Simulation summary

Q: What does a learned potential, at 300 K with vibrations, on a structure that the potential relaxed and DFT didn't give for WRe4OsC3 (No. 186)?
A: The MLIP atomic volume at 300 K with phonon contributions is 11.56 A^3/atom.

Q: What does a learned potential, at 300 K with vibrations, on a structure that the potential relaxed and DFT didn't give for MgReN3 (Cc)?
A: The MLIP atomic volume at 300 K with phonon contributions is 17.18 A^3/atom.

Q: What does a learned potential, at 300 K with vibrations, on a structure that the potential relaxed and DFT didn't give for SrYMgZr2N5 (R3m)?
A: The MLIP atomic volume at 300 K with phonon contributions is 13.37 A^3/atom.

Task: estimate the a learned potential, at 300 K with vibrations, on a structure that the potential relaxed and DFT didn't result for HfZr3O (No. 1).
Answer: MLIP atomic volume at 300 K with phonon contributions 18.81 A^3/atom

Task: estimate the a learned potential, at 300 K with vibrations, on a structure that the potential relaxed and DFT didn't result for MgTiO2 (No. 194).
Answer: MLIP atomic volume at 300 K with phonon contributions 9.39 A^3/atom

Task: estimate the a learned potential, at 300 K with vibrations, on a structure that the potential relaxed and DFT didn't result for Re3Tc5OsGe (No. 6).
Answer: MLIP atomic volume at 300 K with phonon contributions 14.32 A^3/atom